{"formula": "ScIrCoB₂", "sg": "I4̄m2", "xc": "MACE-MPA-0 (machine-learned potential)", "volume [Å³ per atom]": 11.2}
{"formula": "In3B2SbAs4", "sg": "Imm2", "xc": "DFT-PBEsol", "volume [Å³ per atom]": 22.7}
{"formula": "AgInCdSiSe₄", "sg": "I4̄", "xc": "DFT-HSE06", "volume [Å³ per atom]": 29.0}
{"formula": "Ta7Mo", "sg": "I4/mmm", "case": "+1% biaxial strain in the (001) plane", "xc": "TM", "volume [Å³ per atom]": 17.7}
{"formula": "CoCu₄Al₅", "sg": "C2/m", "xc": "DFT (LDA)", "volume [Å³ per atom]": 13.0}
{"formula": "Zr₄Cu₄Si₃Ge", "sg": "Pm", "xc": "PET-OMat-S (machine-learned potential)", "volume [Å³ per atom]": 15.7}
{"formula": "Si₂C₃", "sg": "R3m", "case": "at 2 GPa", "xc": "GFN1-xTB (tight binding)", "remark": "doubtful: it relaxed to a cell whose proportions differ from the given one's by over 8%", "volume [Å³ per atom]": 10.3}
{"formula": "In₃AlP₃As", "sg": "P3m1", "xc": "DFT-r2SCAN", "volume [Å³ per atom]": 25.0}
{"formula": "Au₄InSn₂Sb", "sg": "I4/mmm", "xc": "vdW-DF2", "volume [Å³ per atom]": 27.5}
{"formula": "MgCdTe2", "sg": "Amm2", "case": "+3% uniaxial strain along [010]", "xc": "DFT-r2SCAN", "volume [Å³ per atom]": 35.4}
{"formula": "YPdAu₄", "sg": "F4̄3m", "xc": "DFT-PBEsol", "volume [Å³ per atom]": 18.5}
{"formula": "LiBa₂AgP₂", "sg": "P6̄m2", "xc": "SevenNet-0 (machine-learned potential)", "volume [Å³ per atom]": 26.2}